α-cristobalite SiO₂(101) with a single-silanol density of 4.9 nm⁻², reaction O-GaEt2* + H2O2 → O-GaEt(OEt)* + H2O (oxidant's insertion; following O-H* + GaEt3 → O-GaEt2* + C2H6; the grafted Ga is bonded to one O and one OH of the surface), in-plane supercell area of 1.63 nm² by r2SCAN+rVV10 (remark: not checked against measurements; a higher saddle may lie on the way; the saddle covers only a later part of the step) -> activation barrier (from the start of the path) 0.80 eV, transition-state energy (relative to the separated reactants) -3.74 eV, overall barrier (largest rise from any state to a later one, desorption included) 0.89 eV
single Hf atom adsorbed on Nb(110) by PBEsol (remark: the same calculation in r2SCAN+rVV10 missed its lab check on metal adatoms) -> adsorption energy from the free atom (negative if bound) -6.028 eV